Calculations on Mn<sub>2</sub>Rh<sub>3</sub>Sb (space group P-3m1, #164) (+3% biaxial strain in (0001), no Poisson relaxation) with DFT (PBEsol) (remark: doubtful) yield an energy relative to the unstrained cell of 33.42 meV/atom. Calculations on CeCoGeH (space group P4/nmm) (-1.6% biaxial strain in the (110) plane) with r2SCAN meta-GGA yield an energy relative to the unstrained cell of 5.655 meV/atom and a mean in-plane stress, positive in tension of -3.606 GPa. With MACE-MPA-0+D3(BJ) (machine-learned potential), we obtain for W<sub>3</sub>MoSe<sub>4</sub>Te<sub>4</sub> (space group Cm, #8) (uniaxial strain ε = -1% along [100]) an energy relative to the unstrained cell of 0.390 meV/atom and a uniaxial stress, positive in tension of -0.556 GPa. Calculations on RuAg<sub>2</sub>O<sub>2</sub>F<sub>4</sub> (space group C2/m, #12) (biaxially strained by -2% in the (010) plane) with DFT (PBEsol) (remark: doubtful: it relaxed to a cell whose proportions differ from the given one's by over 8%) yield an energy relative to the unstrained cell of 1.252 meV/atom and a mean in-plane stress, positive in tension of -0.317 GPa. With PET-OMat-S (machine-learned potential), we obtain for β-BaB<sub>2</sub>O<sub>4</sub> (uniaxial strain ε = -2% along [0001]) an energy relative to the unstrained cell of 0.734 meV/atom and a uniaxial stress, positive in tension of -0.854 GPa. Calculations on Ga<sub>3</sub>Al<sub>2</sub>PSb<sub>4</sub> (space group R3m, #160) (uniaxial strain ε = -1.2% along [11-20]) with MACE-MPA-0 (machine-learned potential) yield an energy relative to the unstrained cell of 0.899 meV/atom and a uniaxial stress, positive in tension of -0.852 GPa. With MACE-MPA-0 (machine-learned potential), we obtain for BaRu<sub>2</sub>Ga<sub>5</sub> (space group Immm, #71) (+1% biaxial strain in (001), no Poisson relaxation) an energy relative to the unstrained cell of 1.588 meV/atom and a mean in-plane stress, positive in tension of 1.204 GPa. Calculations on TaWMo<sub>4</sub>CuIr (space group Pmm2, #25) (biaxially strained by +2% in the (010) plane) with r2SCAN meta-GGA (remark: doubtful) yield an energy relative to the unstrained cell of 19.69 meV/atom. With r²SCAN+D3(BJ)-ATM, we obtain for Ti<sub>3</sub>Al (space group P6<sub>3</sub>/mmc, #194) (+1% biaxial strain in (11-20), no Poisson relaxation) an energy relative to the unstrained cell of 2.930 meV/atom and a mean in-plane stress, positive in tension of 2.840 GPa. With PET-MAD-S 1.6 (machine-learned potential), we obtain for rock-salt CdS (space group Fm-3m) (+1.2% biaxial strain in the (111) plane) an energy relative to the unstrained cell of 2.455 meV/atom and a mean in-plane stress, positive in tension of 1.599 GPa. With SevenNet-l3i5 (machine-learned potential), we obtain for NbW<sub>3</sub>Ni<sub>4</sub>Ge<sub>4</sub> (space group Pm, #6) (biaxially strained by -0.75% in the (001) plane) an energy relative to the unstrained cell of 0.934 meV/atom and a mean in-plane stress, positive in tension of -1.465 GPa. With GFN1-xTB (tight binding), we obtain for spinel ZnGa2O4 (space group Fd-3m) (+0.8% uniaxial strain along [001]) an energy relative to the unstrained cell of 0.143 meV/atom and a uniaxial stress, positive in tension of 0.490 GPa. Calculations on HfZr<sub>4</sub>Zn<sub>5</sub> (space group P4/mmm, #123) (under uniaxial strain of +1.6% in the [100] direction, other dimensions fixed) with PET-OMat-S (machine-learned potential) yield an energy relative to the unstrained cell of 1.842 meV/atom and a uniaxial stress, positive in tension of 1.964 GPa. Calculations on PbGe<sub>3</sub>Si<sub>14</sub>C<sub>2</sub> (space group Pm, #6) (biaxially strained by -2% in the (100) plane) with PET-MAD-S 1.6 (machine-learned potential) yield an energy relative to the unstrained cell of 8.915 meV/atom and a mean in-plane stress, positive in tension of -3.838 GPa. Calculations on YSc<sub>4</sub>Ir<sub>5</sub> (space group P4/mmm, #123) (biaxially strained by +0.8% in the (001) plane) with r2SCAN meta-GGA (remark: doubtful: the k-mesh, or the interpolation on it, may be too coarse) yield an energy relative to the unstrained cell of 2.133 meV/atom and a mean in-plane stress, positive in tension of 2.515 GPa. With r2SCAN meta-GGA, we obtain for AlInB<sub>8</sub>P<sub>6</sub>Sb<sub>4</sub> (space group Pm, #6) (uniaxial strain ε = +1% along [010]) an energy relative to the unstrained cell of 1.004 meV/atom and a uniaxial stress, positive in tension of 2.012 GPa.